DFT results

crystal	system	method	remark	IR intensity per cell with the field normal to the surface [km/mol]
hydroxylated α-cristobalite SiO2(101) (single silanols, 4.9 OH/nm²)	band of the rock of CH3 bonded to O (6 modes per cell) at the reacting site after the step O-H* + Hf(OMe)4 → O-Hf(OMe)3* + MeOH, 1.6 nm² supercell	rev-vdW-DF2	not checked against measurements; the product may have lower forms	6.4
otherwise pristine 2×1-reconstructed silicon (001) surface	band of the bend of GeH bonded to three Si (2 modes per cell) at the reacting site before the step Cl* + H* → HCl(g) (at neighbouring atoms of two dimers in one row (Ge-Cl and Ge-H)), 2.4 nm² supercell	PBEsol	not checked against measurements	0.0
m-HfO2(-111) surface without adsorbates	band of the antisymmetric deformation of CH3 bonded to N (mixed with the umbrella of CH3 bonded to N; the higher in wavenumber of 2 such; 2 modes per cell) at the reacting site after the step SiMe3(NMe2) → SiMe3* + NMe2*, 1.3 nm² supercell	PBEsol	not checked against measurements; the product may have lower forms	4.9